At the rev-vdW-DF2 level, the reaction TiI4* + SiH3* → TiI3* + SiH3I* on Si/Ti-terminated C54-TiSi2(131) (axes a < b < c) (remark: the saddle has no imaginary mode on a rigid slab) shows a Ti-I separation at the saddle point for the dissociating bond of 3.04 Å, a TS I···Si distance (bond formation) of 3.00 Å, a q_ads(TS), net Bader charge of -0.90 e and a ZPVE correction to the forward barrier height of 0.03 eV.
According to rev-vdW-DF2, TiI4(ads) + AlCl2(ads) → AlCl2I(ads) + TiI3(ads) on Al-terminated γ-TiAl(110) (remark: DFT didn't follow the whole path) has a Ti-I separation at the saddle point for the dissociating bond of 2.73 Å, a TS I···Al distance (bond formation) of 4.42 Å, an absolute value of the transition-state imaginary frequency, frozen slab of 21 1/cm, a q_ads(TS), net Bader charge of -1.63 e and a ZPVE correction to the forward barrier height of -0.01 eV.
According to rev-vdW-DF2, the TiI(a) → Ti(a) + I(a) dissociation step on the Al-terminated Al3Ti(110) facet has a Ti-I separation at the saddle point for the dissociating bond of 4.96 Å, an absolute value of the transition-state imaginary frequency, frozen slab of 17 1/cm, a q_ads(TS), net Bader charge of -0.15 e and a ZPVE correction to the forward barrier height of -0.01 eV.